Computed values

1. rhombohedral perovskite LaAlO3, silicon at the aluminum position adjacent to interstitial hydrogen: HSE06 binding energy (positive if they attract) (Si_Al(+1) + H_i(-1) → Si_Al–H_i(0)) 0.23 eV
2. monoclinic ZrO2 (P21/c), Ca on Zr's site next to N on O's site: r2SCAN binding energy (positive if they attract) (Ca_Zr(-2) + N_O(+4) → Ca_Zr–N_O(+2)) 2.28 eV, binding energy (positive if they attract) (Ca_Zr(-2) + N_O(-1) → Ca_Zr–N_O(-3)) -0.64 eV